Simulation summary

Formula  Symmetry  System  Method  Result
ordered K0.5Na0.5AlSe2  P4/mcc, #124  -  DFT (r2SCAN)  clamped-ion dielectric permittivity ε(∞) 4.79
RbSr3BiO6  R-3c, #167  -  DFT (r2SCAN)  ρ_calc 5.99 g cm⁻³; energy relative to competing phases 56 meV per atom; atomization energy per atom 4.53 eV per atom
Ag2IrBr6  P-31m  -  vdW-DF3-opt2  ρ_calc 6.15 g cm⁻³; energy relative to competing phases 0 meV per atom; Fermi-level density of states 0.85 per eV per atom
LiTlCdS2  R3m, #160  -  DFT (r2SCAN)  ρ_calc 5.56 g cm⁻³
ScIrSn  Pnma, #62  -  r²SCAN+rVV10  V/N 19.2 Å³/atom
Li2TmZn4  P63/mmc  -  DFT (r2SCAN)  direction-averaged CLTE at room temperature (full QHA with r2SCAN) 19.1 10⁻⁶/K; proportion of the positive part of the thermal expansion coefficient α at room temperature cancelled by phonons with Grüneisen parameter γ < 0, from the r2SCAN functional 12 %; Eα² at room temperature (Young's modulus E, mean linear CTE α from r2SCAN) 19.3 J/(m³ K²)
Na3AlP2  Ibam, #72  -  DD-RSH-CAM  computed DD-RSH-CAM minimum direct gap minus fundamental gap 0.16 eV
Bi2TeCl  R-3m, #166  temperature: 300  scattering in proportion to the density of states in r²SCAN with spin-orbit coupling  undoped Seebeck coefficient at room temperature (scattering rate proportional to the DOS) -122 μV/K